## TiTe2 [Pbcn, No. 60]
DFT-HSE06 results
formation energy: -0.71 eV per atom
observed: TiTe2 (P-3m1): formation enthalpy = -50.9 kcal/mol

## Ga3B4P7 [I-4m2, No. 119], at 3 GPa
DFT-HSE06 results
mean atomic volume: 14.7 Å³/atom

## ScCo2Si2 [I4/mmm, No. 139]
vdW-DF2 results
formation energy: -0.58 eV per atom

## CaAlPO [P63mc]
DFT-PBEsol results
conduction-band effective mass: 0.34 m_0